With DFT (PBE), we obtain for orthorhombic TiSi in Cmmm, no. 65 an a of 3.659 angstrom, a lattice parameter b of 4.193 angstrom, a lattice parameter c of 3.812 angstrom, a density of 4.313 g cm⁻³, an avg. NN distance rNN of 2.642 angstrom and a minimum interatomic distance of 2.642 angstrom. Experimentally, TiSi (orthorhombic, Pnma) has a density of 4.32 g/cm³ (theoretical density).
With DFT (PBE), we obtain for the (100) surface of NbMoAs2 in Imm2 (8.3 Å film) an E_vac − EF of 4.32 eV.
With DFT (PBE), we obtain for a (0 1 0) slab of cotunnite-type CaF2 (film thickness 5.3 Å) (remark: doubtful: it includes the strain energy of another functional's geometry) an E_surf of 0.51 J m-2. When CaF2 (Fm-3m) is measured, the surface energy is 0.45 J/m² (298 K).
Calculations on a (11-20) slab of hexagonal La2O2S (film thickness 10.2 Å) with optB86b-vdW yield an IP of 4.33 eV.
With MACE-MPA-0 (machine-learned potential), we obtain for monoclinic MgCdZnO3 in C2/m, no. 12 an enthalpy of formation of -1.75 eV/atom.
Calculations on the point defect W_Re in orthorhombic CsReO4 in Fddd, no. 70 (1 in every 4 substituted) with DFT (PBEsol) yield a total spin moment per cell of 1 μB and a maximum local spin moment of 0.197 μB.
Calculations on a (0 1 0) slab of monoclinic Tl3AsSe2S in Cm, no. 8 (film thickness 14.4 Å) with HSE06@PBE yield a calculated smallest direct gap of 1.609 eV.
With r²SCAN+rVV10, we obtain for the point defect Cs_Ba in tetragonal Ba2ZrRuO6 in P4/mmm, no. 123 (1 in every 8 substituted) a DOS near EF (about ±0.4 eV) of 0.194 states/eV per atom, a spin polarisation near the Fermi level of -67.56 % and a maximum local spin moment of 1.358 μB.